First-principles data

crystal & symmetry & method & result \\
\hline
AuIn2Se4 & I-4 & r2SCAN+rVV10 & DOS(E$_F$) 0.77 per eV per atom \\
ReCePO & P4/nmm & r²SCAN & local magnetic moment on Ce 0.61 μB; local magnetic moment on Re -0.04 μB \\
CdSr$_2$Br$_6$ & P$\bar{3}$ & r2SCAN+rVV10 & average electron effective mass 0.44 mₑ \\
Rb2GeBr5Cl & I4mm & r2SCAN+rVV10 & atomic volume 30.5 Å³ per atom \\